Simulation summary

crystal & symmetry & system & method & remark & result \\
\hline
H-terminated Ge(111) & - & reaction AsH3(g) + H* → AsH2* + H2(g) (exchange with a surface group; the two bonds swap partners) at a surface Ge atom, periodic surface cell, 1.25 nm² & transition-state theory on rev-vdW-DF2//r2SCAN+rVV10 & not checked against measurements & log10 of the reaction rate per free site in s⁻¹ from the gas at 1 Torr and 300 °C -9.4; log10 of the reaction rate per free site in s⁻¹ from the gas at 1 Torr and 400 °C -7.5; log10 of the reaction rate per free site in s⁻¹ from the gas at 1 Torr and 500 °C -6.1 \\
bare wurtzite ZnO(10-10) & - & reaction Zn(CF3COO)* + CF3COOH(g) → Zn(CF3COO)2* + H* (on O) at a top Zn atom (originally bonded to 3 O), 1.34 nm² cell & HSE06-D3(BJ)//r2SCAN+rVV10 & not checked against measurements; a state may be metastable & ΔE_uptake of the ligand -1.89 eV \\
a-Ta₂O₅ slab with 4.7 surface OH per nm² & - & reaction [C4H9S]* + Ru(EtCp)2 → EtCp* + [C4H9S]Ru(EtCp) (Ru(EtCp)2 = bis(ethylcyclopentadienyl)ruthenium) at a full inhibitor layer of butanethiol (bound by BuSH + OH* → C4H9S* + H2O; 3.1 per nm²), less one molecule per cell,, simulation cell cross-section 1.27 nm² & optB88-vdW//r2SCAN+rVV10 & not checked against measurements; one patch of a glass that a learned potential made; the slab has a lower form & net reaction energy with reactants and products at infinite separation 1.34 eV \\
reaction cod* → cyclo[CH2CH2CHCHCH2CHCHCH]* + H* on Rh(111) & - & cod: 1,5-cyclooctadiene & RPBE//rev-vdW-DF2 & - & energy barrier for the surface reaction from the adsorbed initial state 0.35 eV; apparent activation energy relative to the gas-phase reactant 0.41 eV \\
SiClI₃* dissociation into SiI₃* and Cl* on the Si-terminated C49-TiSi₂(021) surface (a < c < b) & - & - & harmonic transition-state theory on rev-vdW-DF2 & this method missed its lab check on barriers; the path may rise further; only an estimate, as no saddle converged; further bonds break past the saddle & log10 of the forward rate coefficient in s⁻¹ at 200 °C 10.3; log10 of the forward rate coefficient in s⁻¹ at 300 °C 10.6; log10 of the forward rate coefficient in s⁻¹ at 400 °C 10.9; log10 of the reactive sticking coefficient at 300 °C -2.0 \\
one Li atom on suspended single-layer 1H-WSe₂ with a pair of neighbouring V_Se in the upper face & - & as adsorbed, incident from above & r2SCAN+rVV10 & this method missed its lab check & height relative to the layer mid-plane (negative below) 2.35 Å \\
α-cristobalite SiO2(101) with 4.9 F per nm² & - & reaction Si* + F* + C2H6(g) → Si(C2H5)* + HF(g) at a top Si atom (originally bonded to 3 O and 1 F), 1.63 nm² cell & r2SCAN+rVV10 & not checked against measurements & ΔE_uptake of the ligand 1.42 eV \\
dissociative attachment process e + SiH₂ClI → Cl⁻ + SiH₂I in the gas phase & - & - & ωB97M-V//ωB97X-D3(BJ) & not checked against measurements & thermochemical threshold Eth(0 K) 1.06 eV \\
short-circuited Pt(111)/wurtzite Al₀.₆₇Sc₀.₃₃N(0001)/Pt(111) capacitor & - & 8 cation planes thick, ordered alloy with zigzag chains of the rarer cation, at +2% biaxial strain, fcc Pt strained to fit the film, abrupt single-domain model, at the interface that the polarization points toward & r2SCAN+rVV10 & not checked against measurements & interfacial Sc–Pt contact density (Sc in the film, Pt in the electrode) 13.9 per nm²; shortest Sc(film)–Pt(electrode) distance 2.64 Å; average Sc(film)–Pt(electrode) contact distance 3.17 Å \\
RuCp2 adsorbed on bare bixbyite In2O3(111) & - & undissociated, 0.56 molecules/nm² & r2SCAN+rVV10 & - & net Bader charge of the adsorbate 0.07 e; vacuum level shift ΔE_vac due to adsorption -0.67 eV \\
calcium fluoride & Fm3̄m, #225 & fluorine-site hydrogen (HF) & HSE06 & a charge may not be stable; the host's gap may be too narrow & (-2/0) transition level above the valence band 9.43 eV; (-2/0) transition level below the conduction band 0.01 eV \\
In-Ga-Zn oxide (amorphous, 4:1:1 metal atomic ratio) & - & O atom (neighbours Ga at 1.85 Å (which has 4 O), In at 2.15 Å (6 O), In at 2.20 Å (5 O), In at 2.54 Å (6 O)), pristine, quenched model 1, 1 eV broadening, energies calibrated against the measured ZnO peak & r2SCAN with half a core hole & such values missed their lab check; a learned potential made the glass & oxygen K-edge photoabsorption onset (defined by σ reaching 0.25 Mb) 531.64 eV; centroid energy of the O K-edge absorption spectrum between 528 and 548 eV 538.63 eV; location of the 1st of 2 maxima in the O K-edge absorption cross-section 533.4 eV; energy of the 2nd of 2 maxima in the oxygen K-edge X-ray absorption spectrum 539.2 eV \\